Computed values

| formula | system | theory | remark | result |
|---|---|---|---|---|
| gas-phase reaction Ru(dmpd)2 + C6H5OH → Ru(OC6H5)(dmpd) + Hdmpd | second reactant: a molecular model of a phenolic hydroxyl; surface modeled: an oxidised carbon mask, or a resist; Hdmpd: 2,4-dimethyl-1,3-pentadiene, dmpd: 2,4-dimethylpentadienyl | PW6B95-D3(BJ)//ωB97X-D3(BJ) | not checked against measurements; the saddle lies below the separated products; part of the path wasn't followed, so the barrier may be higher | enthalpy barrier at 298 K with respect to the free reactants on the singlet potential energy surface 59.9 kJ mol⁻¹ |
| gas-phase abstraction Ru(CH3)Cp(CO)2 + CH3 → Ru(CH2)Cp(CO)2 + CH4 | - | r2SCAN-D4//ωB97X-D3(BJ) | the same calculation in ωB97M-V missed its lab check on activation energies | H(TS) − H(separated reactants) at 298 K on the doublet (S = 1/2) surface 30.1 kJ mol⁻¹ |
| protolytic cleavage of a ligand from Co(CH$_{2}$CHCH$_{2}$)(CO)$_{3}$ by (CH$_{3}$)$_{3}$CNH$_{2}$ yielding Co((CH$_{3}$)$_{3}$CNH)(CO)$_{3}$ and CH$_{3}$CHCH$_{2}$ in the gas phase | - | r2SCAN-D4//ωB97X-D3(BJ) | the same calculation in ωB97M-V missed its lab check on activation energies | 298 K activation enthalpy for the triplet channel measured from the separated-reactant asymptote 163.0 kJ mol⁻¹ |
| gas-phase abstraction Si(CH3)3(N(CH3)2) + O → Si(CH2)(CH3)2(N(CH3)2) + OH | - | ωB97M-V//ωB97X-D3(BJ) | this method missed its lab check on activation energies | 298 K activation enthalpy for the triplet channel measured from the separated-reactant asymptote 13.2 kJ mol⁻¹ |
| gas-phase reaction MoOCl4 + Si(CH3)(OSiH3)3 → Mo(OSi(OSiH3)3)(CH3)Cl4 | second reactant: a molecular model of a methyl; surface modeled: a low-k organosilicate | PW6B95-D3(BJ)//ωB97X-D3(BJ) (ωB97X-V for some structures) | not checked against measurements; a lower saddle may exist | enthalpy barrier at 298 K with respect to the free reactants on the singlet potential energy surface 190.2 kJ mol⁻¹ |
| the gas-phase protolysis Si(OCH3)4 + HCOOH → Si(OCH3)3(OCHO) + CH3OH | - | PBE0-D3(BJ)//ωB97X-D3(BJ) | the same calculation in ωB97M-V missed its lab check on activation energies | enthalpy barrier at 298 K with respect to the free reactants on the singlet potential energy surface 29.6 kJ mol⁻¹ |
| gas-phase protolytic release of EtCpH from (EtCp)Rh(CO)2 by CH$_{3}$OH, leaving Rh(CH$_{3}$O)(CO)$_{2}$ | EtCpH: 1-ethylcyclopentadiene | PBE0-D3(BJ)//ωB97X-D3(BJ) | the same calculation in ωB97M-V missed its lab check on activation energies; the saddle lies below the separated products | enthalpy barrier at 298 K with respect to the free reactants on the singlet potential energy surface 90.8 kJ mol⁻¹ |
| the gas-phase protolysis Ni(CH2CHCH2)2 + PH3 → Ni(CH2CHCH2)(PH2) + CH3CHCH2 | - | PBE0-D3(BJ)//ωB97X-D3(BJ) | the same calculation in ωB97M-V missed its lab check on activation energies | enthalpy barrier at 298 K with respect to the free reactants on the singlet potential energy surface 78.0 kJ mol⁻¹ |
| protolytic elimination of HF from HfFI$_{3}$ + HI to form HfI$_{4}$ in the gas phase | - | PW6B95-D3(BJ)//ωB97X-D3(BJ) | the same calculation in ωB97M-V missed its lab check on activation energies | enthalpy barrier at 298 K with respect to the free reactants on the singlet potential energy surface 39.3 kJ mol⁻¹ |
| protolytic elimination of CH$_{3}$CHCH$_{2}$ from Ni(CH$_{2}$CHCH$_{2}$)$_{2}$ + HI to form Ni(CH$_{2}$CHCH$_{2}$)I in the gas phase | - | r2SCAN-D4//ωB97X-D3(BJ) | the same calculation in ωB97M-V missed its lab check on activation energies | enthalpy barrier at 298 K with respect to the free reactants on the singlet potential energy surface -19.3 kJ mol⁻¹ |
| protolytic elimination of CH$_{4}$ from Sn(CH$_{3}$)I$_{3}$ + HI to form SnI$_{4}$ in the gas phase | - | ωB97M-V//ωB97X-D3(BJ) | this method missed its lab check on activation energies | enthalpy barrier at 298 K with respect to the free reactants on the singlet potential energy surface 148.3 kJ mol⁻¹ |
| gas-phase ligand exchange SiH$_{2}$I$_{2}$ + Si(CH$_{3}$)$_{3}$[N(CH$_{3}$)$_{2}$] ⟶ SiH$_{2}$IN(CH$_{3}$)$_{2}$ + SiI(CH$_{3}$)$_{3}$ | - | ωB97M-V//ωB97X-D3(BJ) | not checked against measurements | enthalpy barrier at 298 K with respect to the free reactants on the singlet potential energy surface 86.5 kJ mol⁻¹ |
| gas-phase protolysis Ni(CH2CHCH2)Cp + CH3CH2OH → Ni(CH3CH2O)Cp + CH3CHCH2 | - | PBE0-D3(BJ)//ωB97X-D3(BJ) | the same calculation in ωB97M-V missed its lab check on activation energies; spin-contaminated | enthalpy barrier at 298 K with respect to the free reactants on the singlet potential energy surface 58.8 kJ mol⁻¹ |
| gas-phase proton-transfer ligand exchange between MoOF$_{4}$ and CH$_{3}$CH(CH$_{3}$)OH forming MoO(CH$_{3}$CH(CH$_{3}$)O)F$_{3}$ + HF | - | ωB97M-V//ωB97X-D3(BJ) | this method missed its lab check on activation energies | enthalpy barrier at 298 K with respect to the free reactants on the singlet potential energy surface -1.1 kJ mol⁻¹ |
| gas-phase ligand metathesis of bis(cyclopentadienyl)dihydridotungsten with SiCl$_{4}$ giving chlorobis(cyclopentadienyl)hydridotungsten and SiHCl$_{3}$ | - | PW6B95-D3(BJ)//ωB97X-D3(BJ) | not checked against measurements | enthalpy barrier at 298 K with respect to the free reactants on the singlet potential energy surface 132.9 kJ mol⁻¹ |
| gas-phase abstraction Rh(MeCp)(chd) + Cl → Rh(cyclo[C(CH2)CHCHCHCH])(chd) + HCl | chd: 1,3-cyclohexadiene | ωB97M-V//ωB97X-D3(BJ) | this method missed its lab check on activation energies; a lower saddle may exist | H(TS) − H(separated reactants) at 298 K on the doublet (S = 1/2) surface -46.3 kJ mol⁻¹ |
| protolytic elimination of H$_{2}$ from SiHI$_{2}$OH + H$_{2}$O to form SiI$_{2}$(OH)$_{2}$ in the gas phase | - | PW6B95-D3(BJ)//ωB97X-D3(BJ) | the same calculation in ωB97M-V missed its lab check on activation energies | enthalpy barrier at 298 K with respect to the free reactants on the singlet potential energy surface 126.7 kJ mol⁻¹ |
| protolytic elimination of H$_{2}$ from SiH$_{2}$I$_{2}$ + PH$_{3}$ to form PH$_{2}$SiHI$_{2}$ in the gas phase | - | PW6B95-D3(BJ)//ωB97X-D3(BJ) | the same calculation in ωB97M-V missed its lab check on activation energies | enthalpy barrier at 298 K with respect to the free reactants on the singlet potential energy surface 210.4 kJ mol⁻¹ |
| protolytic cleavage of a ligand from ZrF$_{4}$ by HN(CH$_{3}$)$_{2}$ yielding Zr(N(CH$_{3}$)$_{2}$)F$_{3}$ and HF in the gas phase | - | PBE0-D3(BJ)//ωB97X-D3(BJ) | the same calculation in ωB97M-V missed its lab check on activation energies; the saddle lies below the separated products | enthalpy barrier at 298 K with respect to the free reactants on the singlet potential energy surface 73.6 kJ mol⁻¹ |
| metathesis reaction RhF$_{6}$ + TiCl$_{4}$ → RhClF$_{5}$ + TiCl$_{3}$F in the gas phase | - | PW6B95-D3(BJ)//ωB97X-D3(BJ) | not checked against measurements; the saddle lies below the separated products | enthalpic barrier on the quartet potential energy surface at 298 K with respect to infinitely separated reactants -69.1 kJ mol⁻¹ |
| gas-phase abstraction Ru(cod)(CO)3 + OH → Ru(cyclo[CH2CH2CHCHCH2CHCHCH])(CO)3 + H2O | cod: 1,5-cyclooctadiene | PW6B95-D3(BJ)//ωB97X-D3(BJ) | the same calculation in ωB97M-V missed its lab check on activation energies | H(TS) − H(separated reactants) at 298 K on the doublet (S = 1/2) surface -34.1 kJ mol⁻¹ |
| protolytic elimination of HCl from WO$_{2}$ClI + HI to form WO$_{2}$I$_{2}$ in the gas phase | - | CCSD(T)//ωB97X-D3(BJ) | the same calculation in ωB97M-V missed its lab check on activation energies; its basis overbinds saddles with such heavy atoms, so the barrier is probably too low | enthalpy barrier at 298 K with respect to the free reactants on the singlet potential energy surface 54.4 kJ mol⁻¹ |
| the gas-phase abstraction Co(Me-amd)2 + H → Co(CH3NC(CH3)NCH2)(Me-amd) + H2 | Me-amd: N,N'-dimethylacetamidinate | r2SCAN-D4//ωB97X-D3(BJ) | the same calculation in ωB97M-V missed its lab check on activation energies; spin-contaminated; part of the path wasn't followed, so the barrier may be higher | 298 K activation enthalpy for the triplet channel measured from the separated-reactant asymptote -79.1 kJ mol⁻¹ |
| gas-phase protolysis Mo(CH2CHCH2)Cp(CO)2 + (CH3)3CNH2 → Mo((CH3)3CNH)Cp(CO)2 + CH3CHCH2 | - | PW6B95-D3(BJ)//ωB97X-D3(BJ) | the same calculation in ωB97M-V missed its lab check on activation energies | enthalpy barrier at 298 K with respect to the free reactants on the singlet potential energy surface 126.4 kJ mol⁻¹ |